Simulation summary

Task: estimate the PET-OMat-S (machine-learned potential) result for Co₂Pt₃Ni₃ (Pmmm, no. 47).
Answer: formation energy -0.07 eV per atom

Task: estimate the DFT (PBEsol) result for EuSrAgAuAs2 (P3m1) (1 + 1 superlattice).
Answer: volume 23.3 Å³ per atom

Q: What does DFT (r2SCAN) give for SnPbZrRuO₆ (R3m, no. 160) (superlattice period 1 + 1) (remark: doubtful: it includes the strain energy of another functional's geometry)?
A: The formation energy is -1.93 eV per atom.

Q: What does DFT (PBE) give for MnP-type palladium monogermanide?
A: The density of states within about 0.4 eV of the Fermi level is 0.300 states/eV per atom.

Q: What does DFT (PBE) give for FeHgSb2 (P-3m1)?
A: The magnetic moment is 0.33 μB per atom.

Q: What does SevenNet-0 (machine-learned potential) give for Li₂SrTaNbO₇ (P4/mmm, no. 123) (superlattice period 2 + 2)?
A: The formation energy is -2.74 eV per atom.

Q: What does PBE+D3(BJ) give for SnTeSe (C2/m, no. 12)?
A: The volume is 27.5 Å³ per atom.

Task: estimate the PBEsol+D3 result for a sheet of InGaSSe (double layer, 180° relative rotation, Se facing a hollow of the other layer).
Answer: electron affinity 4.56 eV